First-principles data

In6Ga4Al2As9N3 in P3m1
functional: PET-MAD-S 1.6 (machine-learned potential)
remark: doubtful: the cell and its end members may not have kept one structure
energy of mixing from In3Ga2AlAs6 and In3Ga2AlN6 in the P3m1 structure: 222.3 meV/atom

In3Ga2AlAsN5 in P3m1
functional: GGA-PBEsol
energy of mixing from In3Ga2AlAs6 and In3Ga2AlN6 in the P3m1 structure: 146.4 meV/atom